Simulation summary

compound; symmetry; theory; remark; energy of mixing from Sr5CdO6 and Ba5CdO6 in the Pmmm structure [meV/atom]
Ba4SrCdO6; Pmmm; PBE+D3; doubtful: the cell and its end members may not have kept one structure; 7.338